[HSE06] Mo2Co3Pt2Ni (#119) (remark: doubtful: it includes the strain energy of another functional's geometry): ΔHf = -0.02 eV atom⁻¹
[PBEsol] Cu2Pd2In3Sn (#25): ΔHf = -0.22 eV atom⁻¹
[PBEsol] Ga4GeO4 (#36): ΔHf = -1.38 eV atom⁻¹
[PET-MAD-S 1.6 (machine-learned potential)] La2Pt4InPb3 (#115): ΔHf = -0.69 eV atom⁻¹
[PET-OMAD-S (machine-learned potential)] Ru7Al3 (C2/m): ΔHf = -0.20 eV atom⁻¹
[HSE06] Rb2ZrBr6 (#225): ΔHf = -1.85 eV atom⁻¹
[PET-OMat-S (machine-learned potential)] Sc2ZrAs3 (#139): ΔHf = -1.29 eV atom⁻¹
[MS-PBEl] BePb4S3Se2 (#139) (remark: doubtful: it includes the strain energy of another functional's geometry): ΔHf = -0.38 eV atom⁻¹
[SevenNet-0 (machine-learned potential)] Mg3HgZn3O7 (R3m): ΔHf = -1.77 eV atom⁻¹
[TM] C52H46O4 (P-1) (remark: doubtful: it includes the strain energy of another functional's geometry): ΔHf = -0.08 eV atom⁻¹
[PET-OMAD-S (machine-learned potential)] MoPtTe4 (#187) (remark: doubtful: it includes the strain energy of another functional's geometry): ΔHf = -0.11 eV atom⁻¹
[MACE-MPA-0 (machine-learned potential)] GeNi6Ga (P4/mmm): ΔHf = -0.29 eV atom⁻¹
[LDA] MgGe2 (P6/mmm): ΔHf = 0.02 eV atom⁻¹
[HSE06] B4P2NSb (#156) (remark: doubtful: it includes the strain energy of another functional's geometry): ΔHf = 0.17 eV atom⁻¹
[optB88-vdW] Pd6AuCu2Sn3 (#47) (remark: doubtful: it includes the strain energy of another functional's geometry): ΔHf = -0.32 eV atom⁻¹
[r2SCAN] LiLaAu2Zn2 (#12): ΔHf = -0.61 eV atom⁻¹